surface reaction HCOOH_ads → CHOH_ads + O_ads on Ir(111) with 2.9 × 10¹⁴ cm⁻² of preadsorbed PF3, 1.03 nm² cell / rev-vdW-DF2 / length of the breaking O-C bond in the transition state 2.02 Å / TS imaginary mode frequency with a frozen slab (absolute value) 332 cm⁻¹ / net charge on the adsorbate at the saddle point (Bader partitioning) -0.52 e / change in forward activation energy on including zero-point energy -0.04 eV
surface reaction HCOOH_ads → CHOH_ads + O_ads on Mo(110) with 3.6 × 10¹⁴ cm⁻² of preadsorbed PF3, 1.12 nm² cell / rev-vdW-DF2 / length of the breaking O-C bond in the transition state 1.95 Å / TS imaginary mode frequency with a frozen slab (absolute value) 266 cm⁻¹ / net charge on the adsorbate at the saddle point (Bader partitioning) -1.03 e / change in forward activation energy on including zero-point energy -0.05 eV